Calculated properties

r2SCAN+D3(BJ) predicts that a sheet of ScHCl in R-3m (3 layers) has a workfunction of 3.73 eV.
r2SCAN+rVV10 predicts that Pb2AlNbO6 in Fm-3m has a calculated widest DOS gap near the Fermi level E_F of 2.917 eV and a calculated energy separation between the highest filled and lowest empty states of 2.917 eV.
r2SCAN gives the (001) face of tetragonal Li2SnF6 in P42/mnm, No. 136 (film thickness 9.2 Å) a valence band maximum below the vacuum level of 9.20 eV.
HSE06 predicts that the (11-20) face of hexagonal ScNbC2 in P63/mmc, No. 194 (film thickness 4.8 Å) has a workfunction of 3.43 eV.
r2SCAN gives the (0001) face of rhombohedral KCaBr3 in R-3, No. 148 (film thickness 14.3 Å) a valence band maximum below the vacuum level of 7.89 eV.
BEEF-vdW predicts that a neutral vacancy on the Cu sublattice (V_Cu) (site 4 of 5) in orthorhombic Pt4NiCu11 in Fmmm, No. 69 (32-site supercell) has an electronic DOS in a window of about ±0.4 eV centered on the Fermi energy of 0.654 states/eV per atom.
MS0 predicts that Ge substituting for Ga (site 1 of 2) in Mg3Ga in R-3m (1 in 8) (remark: doubtful: it includes the strain energy of another functional's geometry) has a substitution energy of 0.07 eV.
PBEsol predicts that Fr3FeF6 in Fm-3m has an average volume per atom of 21.9 Å³ per atom.
r2SCAN+D3(BJ)-ATM gives B at the Si position (B_Si) in post-perovskite MgSiO3 (1-in-12 replacement) a substitution energy of 5.34 eV.
r2SCAN+D3(BJ)-ATM predicts that Ge substituting for O (next to 2 V) in HfV2O7 in Pa-3 (1 in 28) has a substitution energy of 6.94 eV.
r2SCAN+rVV10 gives Mn at the Fe position (Mn_Fe) in cubic BaFeAl3 in Pm-3m, No. 221 (1-in-7 replacement) (remark: doubtful: it includes the strain energy of another functional's geometry) a substitution energy of 0.07 eV.
GW (G0W0 from r2SCAN) gives orthorhombic TiSi4C5 in Imm2, No. 44 a calculated widest DOS gap near the Fermi level E_F of 1.913 eV and a calculated energy separation between the highest filled and lowest empty states of 1.913 eV.